Computed values

Formula, Symmetry, Case, Theory, Result
PbBaO2, "P2_1/c, #14", neutral V(Pb) center, DFT (r2SCAN), change of the net moment by a vacancy 0.00 μB
SF8, "P-1, #2", -, r2SCAN+rVV10, volume 13 Å³ per atom
Zn3Se2S, Cmc21, (010) surface, r2SCAN+rVV10, surface energy 0.6 J/m²
In2CdGeN4, "P-42m, #111", -, hybrid DFT (HSE06), calculated least direct gap 0.84 eV; calculated band gap with spin-orbit coupling 0.84 eV
HgCa16Ba7Br48, "P3, #143", -, r2SCAN0, calculated band gap 4.9 eV
CuLi3F6, "Ia-3, #206", -, r2SCAN+U, net moment 0.0 μB per atom
ZrHf2InS6(0001), "R-3, #148", -, r2SCAN+rVV10, surface energy 0.1 J/m²
AlZnMg6SbTe7, "Pm, #6", carriers: holes, "HSE06 with spin-orbit coupling where it matters, averaged at 300 K, over all directions", mean hole mass in HSE06 0.53 mₑ